Computed values

Task: estimate the PBEsol+D3 result for rutile SnO<sub>2</sub> (remark: doubtful: it includes the strain energy of another functional's geometry).
Answer: relative total energy (Fddd phase taken as zero) -633.3 meV per atom

Task: estimate the LDA result for TaSi<sub>2</sub> in I4/mmm (remark: doubtful: it includes the strain energy of another functional's geometry).
Answer: relative total energy (Fddd phase taken as zero) 42.15 meV per atom

Q: What does PET-MAD-S 1.6 (machine-learned potential) give for C49 TiSi<sub>2</sub>?
A: The relative total energy (Fddd phase taken as zero) is -23.91 meV per atom.